[DFT-PBEsol] WRuO5 (No. 38): density of states within about 0.4 eV of the Fermi level = 0.257 states/eV per atom
[DFT (r2SCAN)] Cu6CaSi2 (No. 123), neutral calcium-on-silicon antisite (Ca_Si), 36-atom cell: density of states within about 0.4 eV of the Fermi level = 0.320 states/eV per atom
[DFT (r2SCAN)] Ru5Nb2Ti3(110) surface (No. 10), 11.2 Å film: mean distance to the nearest neighbour = 2.555 Å, distance between the film's outermost nuclei = 10.37 Å, shortest distance between two atoms = 2.433 Å
[MACE-MPA-0 (machine-learned potential)] Rh2ZrHf3 (No. 99), hafnium-site tantalum (Ta_Hf) (next to 5 Hf, 4 Rh and 4 Zr), 1 in 12: substitution energy = 0.57 eV